DFT results

| Formula | Symmetry | System | Theory | Remark | Electron effective mass [electron masses] | measured |
|---|---|---|---|---|---|---|
| Ba2ZrTiO6 | P4/mmm | -1.5% biaxial strain in the (110) plane | PBE | doubtful: the result may have an error that comes from the set-up or the analysis | 0.65 | - |
| wurtzite ZnO | P63mc | +2% uniaxial strain along [1-100] | r²SCAN+D3(BJ)-ATM | - | 0.19 | unstrained ZnO (P63mc): electron mass = 0.28 m_e (density-of-states) |